Computed values

Q: What does rev-vdW-DF2 give for Rh(MeCp)(chd) adsorbed on Rh(111) (chd: 1,3-cyclohexadiene) (remark: this method missed its lab check)?
A: The binding energy to the surface (negative if bound) is -1.35 eV and the formation energy relative to Rh(s), CH4(g) and H2(g) is 11.73 eV.

Task: estimate the harmonic transition-state theory on RPBE//rev-vdW-DF2 result for the splitting of surface-bound SiI3OC(CH3)(CHC(CH3)(O)) into surface-bound acac and SiI3 fragments on the RhSi(011) slab terminated by silicon (structure type MnP, cell edges b < a < c) (acac: acetylacetonate) (remark: only an estimate, as no saddle converged; a reactant or product has no intact minimum; further bonds break past the saddle).
Answer: log10 of the reaction probability per gas-surface collision at 300 °C -8.4

Task: estimate the HSE06 result for oxygen interstitial in melt-quenched amorphous InGaZnO4 (3 K/ps) (mean over 3 sites with 1 In + 2 Ga around the defect's anion, Fermi level at the conduction band minimum, against ½O2) (remark: a learned potential made the glass; not checked against measurements, and a related check on crystals missed).
Answer: E_f (q = -2) -1.09 eV

Q: What does r2SCAN give for P at the (20-21)[1-210] symmetric tilt grain boundary in hcp Ru (1.39 solute atoms per nm²) (remark: this method missed its lab check)?
A: The min. E_seg, E(most stable segregation site) − E(most stable site in bulk Ru) is -1.37 eV.

Q: What does PBEsol on rescaled r²SCAN geometries give for a freestanding 0.92-nm-diameter nanowire oriented along the [111] direction of Ir (iridium) (Fm-3m) (31 atoms in one repeat length) (remark: a lower magnetic state may have been missed; functionals differ widely on its moments)?
A: The g(E_F), electronic density of states per atom at the Fermi level is 1.76 states/(eV atom).

Task: estimate the transition-state theory on ωB97M-V//r²SCAN+rVV10 result for the reaction O-[C3H9Si]* + Hf(NMe2)4 → O-Hf(NMe2)3* + [C3H9Si]NMe2 (Hf(NMe2)4 = tetrakis(dimethylamido)hafnium) at a full inhibitor layer of chlorotrimethylsilane (bound by SiMe3Cl + H* → SiC3H9* + HCl; 2.5 per nm²), less one molecule per cell, on a-HfO2 with an OH site density of 6.7 sites/nm² (10 Pa gas pressure, 1.19 nm² cell) (remark: not checked against measurements; from a constrained structure, not a true saddle; one patch of a glass that a learned potential made; other bonds change too; with estimated vibrations).
Answer: log10 of the rate constant from the adsorbed state in s⁻¹ at 250 °C -1.3

Q: What does r²SCAN + spin-orbit coupling + Boltzmann transport with a constant mean free path give for sudburyite (PdSb) (P63/mmc) (r2SCAN structure) (remark: the same calculation in r2SCAN missed its lab check)?
A: The low-field Hall coefficient R_0 for H ∥ a at T = 295 K is -0.256 ×10⁻¹⁰ m³/C, the weak-field ordinary Hall constant at 295 K for a c-axis field (positive if hole-like) is -2.18 ×10⁻¹⁰ m³/C and the low-field ordinary Hall constant at 295 K, averaged over field directions (positive if hole-like) is -0.898 ×10⁻¹⁰ m³/C.

Task: estimate the r²SCAN+rVV10//rev-vdW-DF2 result for the reaction AlH(dmap)* → AlH* + dmap* on Al/Ni-terminated NiAl(110) (dmap: 1-dimethylamino-2-propoxide) (remark: the same calculation in rev-vdW-DF2 missed its lab check).
Answer: barrier height from the adsorbed reactant to the transition state 1.73 eV